When neutral V_Ga (4-fold site) in AlGa₃La₂Pd₄ [P-4m2, tetragonal] (pure-element reservoirs, 30-atom supercell) is calculated with GGA-PBEsol, the formation energy is 1.88 eV.
When FeNNi₂Pd [P4/mmm, tetragonal] is calculated with GGA-PBEsol, the lattice constant a is 3.757 Å and the lattice constant c is 3.782 Å.
When Ti_Ta in Ga₂NbTa₂ [P4/mbm, tetragonal] (1/12 substitution) is calculated with GGA-PBEsol, the density of states within about 0.4 eV of the Fermi level is 0.410 states/eV per atom.
We ran rev-vdW-DF2 on BiGe₂Sb₃Se₈ [Pm, monoclinic] (remark: doubtful: the gap is so narrow that the bands may be inverted) and found that its hole mass (harmonic mean over directions) is 0.193 m_e.